DFT results

With DFT (r2SCAN), we obtain for Sc₂CSb (space group P6₃/mmc, No. 194) a formation energy from the elements of -0.87 eV atom⁻¹. With r2SCAN+rVV10, we obtain for CsTl3In2I6 (space group C2/m) a formation energy from the elements of -0.78 eV atom⁻¹. Calculations on Rh₂RuCr₃ (space group P4/mmm, No. 123) with DFT (r2SCAN) yield a formation energy from the elements of -0.03 eV atom⁻¹. Calculations on Sc3Cu2In3 (space group P-62m) with DFT (r2SCAN) yield a formation energy from the elements of -0.44 eV atom⁻¹. With DFT (r2SCAN), we obtain for Pt₇Ni₂ (space group P3̄1m, No. 162) a formation energy from the elements of -0.09 eV atom⁻¹. With DFT (r2SCAN), we obtain for Cu5Ag4 (space group I4/mmm) a formation energy from the elements of 0.05 eV atom⁻¹. Calculations on MgCa₂O₂Br₂ (space group I4/mmm, No. 139) with r2SCAN+rVV10 yield a formation energy from the elements of -2.73 eV atom⁻¹. Calculations on InAgCuZr (space group F4̄3m, No. 216) with DFT (r2SCAN) yield a formation energy from the elements of -0.18 eV atom⁻¹.